First-principles data

PBE predicts that zinc-blende BeS (No. 216) has a net magnetic moment μ of 0.00 Bohr magnetons per atom.
r²SCAN predicts that LaTc2C2 (No. 139) (spin-unpolarized) has a volume per atom of 15.5 Å³/atom.
r²SCAN predicts that Pb2CrOsO6 (No. 225) has a formation energy from the elements of -1.49 eV/atom.
r²SCAN gives CaCuHgF7 (R-3) a mass density of 4.84 g cm⁻³, an energy relative to competing phases of 115 meV atom⁻¹ and a cohesive energy E_c of 3.57 eV/atom.
HSE06 predicts that CaAgSb (No. 62) has a computed energy band gap of 0.42 eV.
r2SCAN+rVV10 predicts that CsAgCd2F6 (Pmc21) has a formation energy from the elements of -2.31 eV/atom.
PBE gives TeSeO4 (No. 46) a mass density of 4.44 g cm⁻³, an energy relative to competing phases of -21 meV atom⁻¹ and a cohesive energy E_c of 3.78 eV/atom. When TeSeO4 (Cc) is measured, the density is 4.927 g/cm³ (X-ray diffraction).
r²SCAN gives MgSn (No. 123) a mass density of 5.06 g cm⁻³, an energy relative to competing phases of 116 meV atom⁻¹, a cohesive energy E_c of 2.57 eV/atom and a N(E_F) of 0.38 per eV per atom.
PBE gives CsI (No. 194) a mass density of 1.33 g cm⁻³, an energy relative to competing phases of 113 meV atom⁻¹ and a cohesive energy E_c of 2.47 eV/atom. Measurements on CsI (Pm-3m) find a cohesive energy of 2.75 eV per atom (eight-coordinate structure). Measurements on CsI (cubic, Pm-3m) find a density of 4.51 g/cm³ (298 K).
r²SCAN predicts that CsAgH2 (No. 123) has a computed minimum vertical gap between the valence and conduction bands of 2.84 eV.
r²SCAN predicts that NaCo2B2 (No. 139) has a volume per atom of 12.7 Å³/atom.
r2SCAN+rVV10 gives Li4ScMgBi3 (No. 20) a volume per atom of 25.5 Å³/atom.